Computed values

According to r2SCAN, Co₄Ga₃Ge (110) (space group P4/mmm, no. 123) (8.0 Å thick film) has a magnetic moment of 0.35 μB per atom.

According to PBEsol+SOC, CoNiPdPt (100) (space group I4̄m2, no. 119) (5.6 Å thick film) has a magnetic moment of 0.89 μB per atom.